Computed values

[GLLB-SC] Cd2MgSe2Te (P3m1): directional harmonic mean hole mass ⟨1/mh*⟩⁻¹ = 0.390 m_e
[DFT (r2SCAN)] GeSSe, 2D sheet: directional harmonic mean hole mass ⟨1/mh*⟩⁻¹ = 0.361 m_e
[DFT-PBEsol] ordered Mg0.5Zn0.5O (Cm), at p = 3 GPa: directional harmonic mean hole mass ⟨1/mh*⟩⁻¹ = 0.855 m_e
[DFT-PBE] ordered PbHf0.5Ti0.5O3 (Pmm2) (remark: doubtful): directional harmonic mean hole mass ⟨1/mh*⟩⁻¹ = 0.556 m_e
[PBE+D3(BJ)] PbCd2I6 (R3m): directional harmonic mean hole mass ⟨1/mh*⟩⁻¹ = 1.153 m_e
[GLLB-SC] CaIMgP (R3m): directional harmonic mean hole mass ⟨1/mh*⟩⁻¹ = 0.635 m_e
[GLLB-SC] AlBN2 (Pmm2), at p = 1 GPa (remark: doubtful): directional harmonic mean hole mass ⟨1/mh*⟩⁻¹ = 1.094 m_e
[DFT-PBEsol] AlLiS2 (P3m1) (remark: doubtful): directional harmonic mean hole mass ⟨1/mh*⟩⁻¹ = 0.921 m_e
[GLLB-SC] GeO4Ti (P-42_1m), +1.6% equibiaxial strain in (001) (remark: doubtful: the differences between the cells may be largely numerical noise or rounding): directional harmonic mean hole mass ⟨1/mh*⟩⁻¹ = 2.340 m_e
[DFT (r2SCAN)] Mg2ZrTiO6 (I4mm) (remark: doubtful): directional harmonic mean hole mass ⟨1/mh*⟩⁻¹ = 1.484 m_e
[DFT (LDA)] CaZn2P2 (P-3m1), -1% biaxial strain in the (0001) plane: directional harmonic mean hole mass ⟨1/mh*⟩⁻¹ = 0.206 m_e, E_strain = 2.206 meV per atom, average in-plane stress (tensile positive) = -2.046 GPa
[DFT (LDA)] SbScTe3 (C2) (remark: doubtful: the gap is so narrow that the bands may be inverted): directional harmonic mean hole mass ⟨1/mh*⟩⁻¹ = 0.614 m_e
[DFT (r2SCAN)] cubic perovskite CsCaBr3 (Pm-3m) (remark: doubtful): directional harmonic mean hole mass ⟨1/mh*⟩⁻¹ = 1.388 m_e
[DFT-PBEsol] NaLaSn2O6 (Amm2) (remark: doubtful): directional harmonic mean hole mass ⟨1/mh*⟩⁻¹ = 1.950 m_e
[DFT-PBEsol] AlO4Ta (Cmc2_1), -0.75% equibiaxial strain in (001) (remark: doubtful): directional harmonic mean hole mass ⟨1/mh*⟩⁻¹ = 1.283 m_e
[DFT-PBE] AlO6Pb2Ta (P4/mmm): directional harmonic mean hole mass ⟨1/mh*⟩⁻¹ = 0.472 m_e
[DFT (r2SCAN)] ordered In0.25Al0.75N (Cm), at the lattice parameters of GaAl3N4: directional harmonic mean hole mass ⟨1/mh*⟩⁻¹ = 0.754 m_e
[DFT (LDA)] ClO4Tl (F-43m), +1.5% equibiaxial strain in (001) (remark: doubtful): directional harmonic mean hole mass ⟨1/mh*⟩⁻¹ = 2.215 m_e
[revPBE+D3(BJ)] Al2GaP3 (P3m1): directional harmonic mean hole mass ⟨1/mh*⟩⁻¹ = 0.304 m_e
[DFT-PBEsol] AlGaO3 (P2_1) (remark: doubtful): directional harmonic mean hole mass ⟨1/mh*⟩⁻¹ = 3.917 m_e
[DFT-PBEsol] Al4As4In3P3 (R3m), -0.8% equibiaxial strain in (0001): directional harmonic mean hole mass ⟨1/mh*⟩⁻¹ = 0.233 m_e, E_strain = 1.450 meV per atom, average in-plane stress (tensile positive) = -1.204 GPa
[mBJ] O6PbSrZr2 (Pmm2) (remark: doubtful): directional harmonic mean hole mass ⟨1/mh*⟩⁻¹ = 2.671 m_e
[rVV10] BaI2LuP (P-6m2), at p = 6 GPa: directional harmonic mean hole mass ⟨1/mh*⟩⁻¹ = 0.144 m_e
[GLLB-SC] NaAuBr2 (R-3m), at 1 GPa (remark: doubtful): directional harmonic mean hole mass ⟨1/mh*⟩⁻¹ = 1.064 m_e
[DFT-PBEsol] InS, sheet (remark: doubtful): directional harmonic mean hole mass ⟨1/mh*⟩⁻¹ = 5.115 m_e
[GFN1-xTB (tight binding)] B4GaN5 (R3m), +1% equibiaxial strain in (10-10): directional harmonic mean hole mass ⟨1/mh*⟩⁻¹ = 2.883 m_e, E_strain = 2.894 meV per atom, average in-plane stress (tensile positive) = 6.506 GPa
[DFT (r2SCAN)] GeMgO3 (R32) (remark: doubtful): directional harmonic mean hole mass ⟨1/mh*⟩⁻¹ = 2.540 m_e
[GLLB-SC] AsNbO4 (Pna2_1), uniaxial [001] strain of +0.8% (remark: doubtful): directional harmonic mean hole mass ⟨1/mh*⟩⁻¹ = 5.098 m_e
[DFT-PBE] ordered CdS0.75Se0.25 (P-43m), uniaxial [110] strain of -2%: directional harmonic mean hole mass ⟨1/mh*⟩⁻¹ = 0.247 m_e, E_strain = 1.812 meV per atom, uniaxial stress (tension positive) = -0.955 GPa
[DFT (LDA)] γ-N5P3 (Imm2), -1.2% equibiaxial strain in (001) (remark: doubtful): directional harmonic mean hole mass ⟨1/mh*⟩⁻¹ = 0.990 m_e
[DFT (r2SCAN)] ordered Hf0.25Ti0.75O2 (P2), +1% equibiaxial strain in (001): directional harmonic mean hole mass ⟨1/mh*⟩⁻¹ = 1.966 m_e, E_strain = 2.163 meV per atom, average in-plane stress (tensile positive) = 3.491 GPa
[DFT-PBE] BiSi2TaO8 (I-4m2): directional harmonic mean hole mass ⟨1/mh*⟩⁻¹ = 0.594 m_e